First-principles data

r²SCAN+rVV10 gives zinc blende AlN co-doped with 12.5% Sr and 12.5% Si on the cation sites (0 GPa, Al36Sr6Si6N48 quasirandom supercell, single configuration) an effective number of nearest neighbors of Al of 3.9, a mean bond length around Al of 1.904 Å, an effective number of nearest neighbors of Si of 3.8, a mean bond length around Si of 1.777 Å, an effective number of nearest neighbors of Sr of 4.0 and a mean bond length around Sr of 2.357 Å. r²SCAN+rVV10 predicts that zinc blende AlN co-doped with 12.5% Sr and 12.5% Sn on the cation sites (0 GPa, Al36Sr6Sn6N48 quasirandom supercell, single configuration) has an effective number of nearest neighbors of Al of 3.9, a mean bond length around Al of 1.912 Å, an effective number of nearest neighbors of Sn of 4.0, a mean bond length around Sn of 2.065 Å, an effective number of nearest neighbors of Sr of 4.0 and a mean bond length around Sr of 2.376 Å.